Computed values

Q: What does DFT (PBEsol) give for Ge2SiN4 (space group I-42d) (+2% biaxial strain in the (001) plane, other dimensions held)?
A: The energy relative to the unstrained cell is 12.20 meV/atom and the mean in-plane stress, positive in tension is 8.955 GPa.

Q: What does PET-MAD-S 1.6 (machine-learned potential) give for K2NaCl3 (space group I4/mmm) (-3% biaxial (001) strain at constant perpendicular cell length)?
A: The energy relative to the unstrained cell is 10.07 meV/atom and the mean in-plane stress, positive in tension is -2.094 GPa.

Q: What does MACE-MPA-0 (machine-learned potential) give for Mg2CdZnO4 (space group P4/mmm) (biaxially strained by -0.5% in the (100) plane)?
A: The energy relative to the unstrained cell is 0.386 meV/atom and the mean in-plane stress, positive in tension is -1.133 GPa.

Q: What does PET-OMat-S (machine-learned potential) give for Hf4CN3 (space group R-3m) (+2% uniaxial strain along [0001])?
A: The energy relative to the unstrained cell is 4.861 meV/atom and the uniaxial stress, positive in tension is 6.516 GPa.

Task: estimate the rigid-ion Morse (force field) result for alpha-LiAlO2 (space group R-3m) (biaxially strained by +1.2% in the (0001) plane).
Answer: energy relative to the unstrained cell 3.620 meV/atom and mean in-plane stress, positive in tension 5.964 GPa

Q: What does PET-MAD-S 1.6 (machine-learned potential) give for In2Al2AsPSb2 (space group Pmm2) (-3% uniaxial strain along [100])?
A: The energy relative to the unstrained cell is 5.687 meV/atom and the uniaxial stress, positive in tension is -2.146 GPa.

Task: estimate the SevenNet-0 (machine-learned potential) result for PtNi3GeSi3 (space group Pm) (biaxially strained by +1.6% in the (001) plane).
Answer: energy relative to the unstrained cell 3.140 meV/atom and mean in-plane stress, positive in tension 2.300 GPa

Task: estimate the PET-OMat-S (machine-learned potential) result for gamma-TiCu (space group P4/nmm) (+1% biaxial (100) strain at constant perpendicular cell length).
Answer: energy relative to the unstrained cell 2.418 meV/atom and mean in-plane stress, positive in tension 2.591 GPa